We ran DFT-PBEsol on Hf$_{3}$S$_{4}$Te$_{4}$V [P3m1, No. 156] and found that its N(E) within ~0.4 eV of E$_{F}$ is 0.419 states/eV per atom, its spin polarization around the Fermi energy is 30.67 % and its maximum atom-resolved spin moment is 1.242 μ_B. When WV2S2Se4 [P3m1] (spins ferromagnetic) is calculated with DFT (LDA), the N(E) within ~0.4 eV of E$_{F}$ is 0.458 states/eV per atom, the spin polarization around the Fermi energy is -3.61 % and the maximum atom-resolved spin moment is 0.592 μ_B. We ran vdW-DF-cx on CoLaPt$_{3}$Rh [Imma, No. 74] (remark: not the ground state) and found that its N(E) within ~0.4 eV of E$_{F}$ is 1.095 states/eV per atom, its spin polarization around the Fermi energy is -26.44 % and its maximum atom-resolved spin moment is 1.456 μ_B. When B$_{4}$MgSi [Immm, No. 71] is calculated with DFT-HSE06, the N(E) within ~0.4 eV of E$_{F}$ is 0.124 states/eV per atom. We ran TM on Al$_{8}$Fe$_{4}$La [I4/mmm, No. 139] (-0.75% (001) biaxial strain) and found that its N(E) within ~0.4 eV of E$_{F}$ is 0.567 states/eV per atom, its spin polarization around the Fermi energy is -35.67 % and its maximum atom-resolved spin moment is 1.565 μ_B. When Al$_{2}$AsGa$_{4}$N$_{5}$ [Cm, No. 8] is calculated with BLYP (remark: doubtful), the N(E) within ~0.4 eV of E$_{F}$ is 0.038 states/eV per atom. We ran vdW-DF-cx on AlIr$_{6}$Zn$_{5}$ [Immm, No. 71] (uniaxially strained by +2% along [100]) and found that its N(E) within ~0.4 eV of E$_{F}$ is 0.733 states/eV per atom. When In$_{7}$Pb$_{5}$ [Pmm2, No. 25] (+1.5% (001) biaxial strain) is calculated with DFT-PBEsol, the N(E) within ~0.4 eV of E$_{F}$ is 0.479 states/eV per atom and the mean biaxial stress (tension positive) is 0.569 GPa. When Ge$_{4}$Ni$_{4}$Zr$_{3}$ [Immm, No. 71] is calculated with DFT-r2SCAN, the N(E) within ~0.4 eV of E$_{F}$ is 0.406 states/eV per atom. We ran r2SCAN+rVV10 on LaOTe [Cmce, No. 64] and found that its N(E) within ~0.4 eV of E$_{F}$ is 0.172 states/eV per atom. We ran SCAN+rVV10 on HfK$_{2}$O$_{6}$Ta [I4/mmm, No. 139] and found that its N(E) within ~0.4 eV of E$_{F}$ is 0.473 states/eV per atom. We ran DFT-PBEsol on Cd$_{2}$Cu$_{5}$S$_{7}$ [R3m, No. 160] and found that its N(E) within ~0.4 eV of E$_{F}$ is 0.702 states/eV per atom.